A hydroxyl's O at interstitial H (charge +1) in a-InGaZnO4 obtained at a quenching rate of 270 K ps⁻¹ was studied in LAK ΔSCF on r²SCAN geometries (remark: a learned potential made the glass; without the cell's charged background, about 0.2 eV higher per unit of positive charge; some sites include a lasting rearrangement of the glass), where its O 1s XPS binding energy shift from the oxygen average of the defect-free film, mean of the 5 sites coordinated to 1 In and 2 Zn equals 1.60 eV.